First-principles data

Q: What does r²SCAN give for a 2D sheet of AlSe (P6₃mc, #186) (1 ML)?
A: The calculated energy band gap is 2.3 eV.

Q: What does r²SCAN give for a (0 1 0) slab of NiWO₄ (P2/c, #13) (slab thickness = 16.9 Å) (remark: not the ground state)?
A: The calculated energy band gap is 1.8 eV.
Experimentally, bulk NiWO4 (wolframite, P2/c) has a band gap of 2.97 eV.

Task: estimate the HSE result for Cl at the O position (site 3 of 4) in Mg₅ZnO₆ (Pmmm, #47) (1 in every 24 substituted).
Answer: calculated widest gap in the density of states around EF 4.644 eV and calculated ε(lowest unoccupied) − ε(highest occupied) 0.000 eV

Q: What does HSE give for InGa₂P₂Sb (Cm, #8)?
A: The calculated energy band gap is 1.2 eV.

Task: estimate the HSE result for P at the Te position (site 1 of 4) in Cd₃STe₂ (P1, #1) (1 in every 8 substituted) (remark: doubtful: it includes the strain energy of another functional's geometry).
Answer: substitution energy E_sub 2.0 eV

Q: What does HSE06+D3(BJ) give for a neutral interstitial Ar atom in Y₂H₂BrI₃ (P3m1, #156) (cell size N_atoms = 32)?
A: The calculated widest gap in the density of states around EF is 3.868 eV and the calculated ε(lowest unoccupied) − ε(highest occupied) is 3.868 eV.

Q: What does r²SCAN give for PdNi₂Zn₃ (P4/mmm, #123)?
A: The a-axis lattice constant is 2.779 Å, the c lattice constant is 9.609 Å, the D_calc is 9.397 g/cm^3, the average nearest-neighbor distance is 2.510 Å and the shortest interatomic contact is 2.481 Å.

Task: estimate the DFT-LDA result for a (0001) slab of Ba₃IrC₃N₃ (P6₃/m, #176) (slab thickness = 11.4 Å).
Answer: ionisation energy 1.5 eV

Task: estimate the r2SCAN+rVV10 result for a neutral vacancy on the Ni sublattice (next to 10 Ni and 2 Ru) in RuNi₈ (I4/mmm, #139) (supercell size: 27 atoms, chemical potential limit: Ni-rich).
Answer: formation enthalpy 1.7 eV

Q: What does r²SCAN give for a (1 0 0) slab of ordered Sn₀.₅Ge₀.₅Te (Fdd2, #43) (slab thickness = 15.1 Å)?
A: The ionisation energy is 4.6 eV.

Q: What does HSE12 give for the (10-10) surface of Zr3CoNi2Al3 (P-62m) (17.6 Å film) (remark: doubtful: it includes the strain energy of another functional's geometry)?
A: The surface energy is 2.2 J m⁻².

Task: estimate the SOGGA11 result for Ag at the Mg position (site 3 of 3) in Ba₂Mg₄Sn₃Ge (C222, #21) (1 in every 12 substituted) (remark: doubtful: it includes the strain energy of another functional's geometry).
Answer: substitution energy E_sub 0.5 eV

Task: estimate the PBEsol+D3 result for the (11-20) surface of HgSbP (P3m1) (3.8 Å film).
Answer: ionisation energy 4.6 eV

Task: estimate the SevenNet-0 (machine-learned potential) result for Mn₆GeGa (Amm2, #38) (remark: doubtful).
Answer: volume 12 A^3/atom

Task: estimate the r²SCAN result for SrMg₂Ag₉ (R3̄m, #166).
Answer: a-axis lattice constant 5.602 Å and c lattice constant 27.01 Å

Q: What does mBEEF give for the (101) surface of Ba4CuZn (P4/mmm) (11.5 Å film)?
A: The calculated energy band gap is 0.0 eV.